Calculated properties

Ir in place of one Mo atom 3.0 Å below the Mo(100) surface / rev-vdW-DF2 / height h of Ir above the top atoms of the bare surface: -3.04 angstrom / off-center displacement of Ir: 0.01 angstrom / Ir–Mo nearest-neighbour distance: 2.73 angstrom / Bader effective charge of Ir: -1.16 e / Δr_max (host atoms): 0.21 angstrom
single Ir-for-Mo substitution 2.4 Å deep in the Si-terminated (101̄1) slab of hexagonal MoSi₂ / rev-vdW-DF2 / height h of Ir above the top atoms of the bare surface: -2.48 angstrom / off-center displacement of Ir: 0.15 angstrom / Ir–Si nearest-neighbour distance: 2.49 angstrom / Ir–Mo nearest-neighbour distance: 3.02 angstrom / Bader effective charge of Ir: -1.28 e / Δr_max (host atoms): 0.38 angstrom
Ir in place of one Al atom in the top plane of the Al-terminated Al3Ta(110) surface / rev-vdW-DF2 / height h of Ir above the top atoms of the bare surface: -0.16 angstrom / off-center displacement of Ir: 0.16 angstrom / Ir–Al nearest-neighbour distance: 2.47 angstrom / Ir–Ta nearest-neighbour distance: 2.77 angstrom / Bader effective charge of Ir: -2.56 e / Δr_max (host atoms): 0.15 angstrom
Ir substituting for one Cu atom at a depth of 2.5 Å in Cu(110) / rev-vdW-DF2 / height h of Ir above the top atoms of the bare surface: -2.43 angstrom / off-center displacement of Ir: 0.04 angstrom / Ir–Cu nearest-neighbour distance: 2.52 angstrom / Bader effective charge of Ir: -0.55 e / Δr_max (host atoms): 0.09 angstrom